RPBE + defect scattering theory gives a complex of an Al vacancy and C at an interstitial site (V(Al)–C(i)) in hexagonal Al5W (P6322) (vacant Al site, Wyckoff position 2d) (remark: not checked against measurements; only the initial slope, as a whole at.% may add far less) a direction-averaged residual resistivity per atomic percent in the dilute limit of 51.2 μΩ cm per at.%.